First-principles data

Task: estimate the hybrid DFT (HSE06) result for O-deficient site (V_O) with added H close to the a-ZrO<sub>2</sub>/a-Al<sub>2</sub>O<sub>3</sub> interface (in the amorphous ZrO<sub>2</sub>, 5.4 Å away from interface 1) (remark: one site in one model; a lower structure may be missing; the passivant doesn't stay bonded at the defect; includes a wider rearrangement of the stack; not checked against measurements).
Answer: binding energy (positive if bound) relative to a free H atom (Fermi level at the VBM of amorphous ZrO2) 5.39 eV and binding energy (positive if bound) relative to a free H atom (Fermi level at mid-gap of amorphous ZrO2) 2.85 eV

Q: What does rev-vdW-DF2//r²SCAN+rVV10 give for the removal of one surface atom as NO(g) on initially bare cubic TaN(100), after adsorbing 15.6 O per nm² (0.77 nm² cell) (remark: not checked against measurements; a rebuilt layer, which a real surface needn't reach; an upper bound; r2SCAN+rVV10's magnetism here may be an artefact; the slab may be too thin; the starting surface has a lower form)?
A: The removal energy (at the easiest site found, with any ligands taken from the surface) is 7.04 eV.

Task: estimate the DFT-PBEsol result for the band of the O-H stretch of OH bonded to two Al (the lower in wavenumber of 2 such; 2 modes per cell) at the reacting site before the step O-H* + HfBr4 → O-HfBr3* + HBr on hydroxylated α-Al2O3(0001), with 15.3 bridging OH per nm² (1.4 nm² cell) (remark: such values missed their lab check in r2SCAN+rVV10).
Answer: harmonic wavenumber (intensity-weighted mean) 3674 cm-1

Task: estimate the hybrid DFT (HSE06) result for the Ta<sub>Hf</sub>–H<sub>i</sub> pair in ferroelectric orthorhombic hafnia (charge -3, spin 1/2, about C1 symmetry, nucleus: Hf with 7 O at 2.04 to 2.27 Å, 3.47 Å from the atom with the most spin) (remark: hardly checked against measurements for such a metal; the electron may be partly the host's own; the isotropic part lacks core polarization).
Answer: isotropic ¹⁷⁷Hf hyperfine coupling a 15.5 MHz and axial ¹⁷⁷Hf hyperfine coupling b (A∥ = a + 2b) 0.24 MHz